Computed values

Crystal; Symmetry; Functional; Total magnetic moment per atom [Bohr magnetons per atom]
Sc2MnIr3Si4; P-4m2; r²SCAN; 0.00
Cs2NiGeBr6; Fm-3m; r2SCAN+U+rVV10; 0.00
trigonal BaCrOsO₆; P312; r²SCAN; 0.00
monoclinic Na₂(O₂)Cl; C2/m; r²SCAN; 0.20
monoclinic NaFeAs₂O₇; C2; r2SCAN+U; 0.00
trigonal Rb₃NaMn₂Cl₈; P3̄m1; r2SCAN+U+rVV10; 0.00
TlHg2UF6; Fm-3m; r2SCAN+U; 0.10
tetragonal Cd₂CoF₆; P4₂/mnm; r2SCAN+U; 0.00
rhombohedral RbTl₂NpCl₆; R3; r2SCAN+rVV10; 0.40
orthorhombic ordered Zr₀.₇₅Ti₀.₂₅Te; Pmn2₁; r²SCAN; 0.00
monoclinic FeNiIr₂; C2/m; r²SCAN; 0.00
CeCl2F; C2/c; r2SCAN+U; 0.00
monoclinic Y₆C₂I₇; C2/m; r2SCAN+rVV10; 0.05
monoclinic La₄Ge₂N; P2₁/m; r²SCAN; 0.12
monoclinic CsKCoBr₄; P2₁/m; r2SCAN+U+rVV10; 0.00
CaAg2NpCl8; P2/m; r2SCAN+rVV10; 0.00